DFT results

Hg2Mg3Se5 (space group I-4m2), (100) facet, 8.5 Å thick | r²SCAN | electron affinity (EA) 4.31 eV
mercuric selenide, nanosheet | r²SCAN | electron affinity (EA) 4.01 eV
SnCuCa (space group P4/nmm), (100) facet, 4.4 Å thick | PBEsol | E_vac − E_F 3.53 eV
Pt3SSe3Te2 (space group Cm), (010) facet, 3.9 Å thick | HSE06 (remark: doubtful: this k-mesh is coarse for a metal) | electron affinity (EA) 4.19 eV
BaSrGeSe4 (space group P21/m), Bi substituting for Ge, 1 in 4 | LDA (remark: doubtful: the moment doesn't fit the electron count, so bands are partly filled on this k-mesh) | computed largest E_g near the Fermi energy 1.101 eV | computed highest occupied to lowest unoccupied eigenvalue gap 0.000 eV
A15 SnTa3, Bi dopant on a Sn site, x_Bi = 25% | PBEsol | electronic density of states near the Fermi level (within about 0.4 eV) 0.912 states/eV per atom
ZnAg2CaF8 (space group C2/m), (010) facet, 10.3 Å thick | LDA (remark: doubtful: it includes the strain energy of another functional's geometry) | surface energy per unit area 0.55 J/m2
ScMnFe4 (space group F-43m), Mo substituting for Fe, 3.12% Mo | r²SCAN (remark: doubtful) | electronic density of states near the Fermi level (within about 0.4 eV) 1.018 states/eV per atom | spin polarization ratio near the Fermi energy -52.87 % | total spin magnetic moment of the cell 96.5 Bohr magnetons | maximum local spin moment 3.814 Bohr magnetons
Cu3K3P2 (space group R-3m), neutral Cu vacancy, 32-atom simulation cell, with respect to the elemental phases | r²SCAN | E_form 1.17 eV
MgCuAs (space group P3m1), (11-20) surface, 8.2 Å film | r²SCAN | average nearest-neighbour interatomic distance 2.472 Å | geometric slab thickness excluding atomic radii 6.705 Å | smallest interatomic separation 2.351 Å
Ti2HfGe2 (space group P4/mbm), neutral C interstitial, supercell of 30 atoms | r²SCAN | electronic density of states near the Fermi level (within about 0.4 eV) 0.585 states/eV per atom
PdBaP (space group P213), S dopant on a P site, sublattice concentration 1/16 | PBEsol | electronic density of states near the Fermi level (within about 0.4 eV) 0.417 states/eV per atom